According to HSE06 on r2SCAN geometries, a Ga atom (bonded to 4 O at 1.86 to 1.92 Å) in amorphous InGaZnO4 of low density (5.24 g/cm³) (defect-free, quenched sample 2) (remark: such values missed their lab check; a learned potential made the glass) has a quadrupole coupling C_Q of ⁷¹Ga of 26.1 MHz.